Crystal; Symmetry; Case; Theory; Result
zinc-blende GaAs; F-43m; Ge_As, charge -1, atom: As with 4 Ga at 2.44 to 2.47 Å, 4.0 Å from the defect; r2SCAN; "net Bader charge on As in the ground state -0.67 e; shift in the QTAIM atomic charge of As from its value in the defect-free crystal 0.00 e"
CuAu-I ordered In0.5Ga0.5As; P-4m2; C_As-H_i associate, In and Ga in alternate (001) planes (the real alloy is mostly random), charge 0; r2SCAN; "⟨q_Bader⟩ over 2 As atoms at 4.2 Å from the defect centre -0.70 e; ⟨q_Bader⟩ over 2 As atoms at 4.5 Å from the defect centre -0.71 e"